| Crystal | Symmetry | System | Method | Remark | Result | expt. |
|---|---|---|---|---|---|---|
| LiMgZrAl | F-43m, No. 216 | - | r²SCAN | - | volume 19.0 Å³/atom | - |
| GaAl2Te3 | Cmc21 | - | HSE | - | computed least direct gap 2.26 eV | - |
| ThTeSe | Pnma | - | r²SCAN | - | shear modulus 36 GPa; Young's modulus 94 GPa | - |
| NaNbMo2S6 | P-3 | - | r2SCAN+rVV10 | - | volume 18.4 Å³/atom | - |
| Ta₁₈N₁₇ | P-6m2, No. 187 | - | r²SCAN | - | density 14.98 g/cm³; energy above competing phases 106 meV/atom; cohesive energy 7.64 eV/atom; states at Fermi level 0.20 per eV per atom | - |
| GaAlN₂ | Pna2₁, No. 33 | - | r2SCAN+rVV10 | - | shear modulus 122 GPa; Young's modulus 306 GPa | - |
| ZnS | Cmcm | - | rev-vdW-DF2 | - | computed band gap 2.06 eV | ZnS (cubic, F-43m): band gap = 3.68 eV (298 K) |
| Mn₂AlSi₂ | C2/m, No. 12 | - | r²SCAN | - | bulk modulus 101 GPa | - |
| ThRu3 | P4/mbm | - | r²SCAN | - | shear modulus 49 GPa; Young's modulus 137 GPa | - |
| CaY₄Sb₄Te | I4/mmm, No. 139 | interstitial H atom | r²SCAN | in a cell of 20 atoms | binding energy of one added H atom -1.08 eV; volume that one added H atom takes up 1.3 Å³ | - |
| LaBiO4 | P21/c | - | HSE | - | computed least direct gap 2.20 eV | - |
| SrMg2I6 | P-31m | - | r²SCAN | - | volume 38.9 Å³/atom | - |
| (0 1 1)-oriented Fe₂Pd₇ surface | Fmmm, No. 69 | - | r²SCAN | - | work function 4.41 eV | - |
| (0 0 1)-oriented YSb₃Se₆ surface | P2₁/m, No. 11 | - | r2SCAN+rVV10 | - | ionization energy 5.54 eV | - |
| CdZn₃O₄ | Pmn2₁, No. 31 | - | r²SCAN | - | energy of formation -1.51 eV/atom | - |
| Cd4ZnO5 | Cmc21 | F on O's site | the study of a defect (r2SCAN+rVV10, against HSE06's band edges) | - | defect's formation energy in mid-gap, under the growth that favours it -1.75 eV | - |